Simulation summary

At the r²SCAN level, cesium cadmium arsenide (CsCd4As3) (P4/mmm, #123) shows a computed band gap of 0.7 eV.

At the r²SCAN level, InOF (Fddd) shows a computed band gap of 2.5 eV.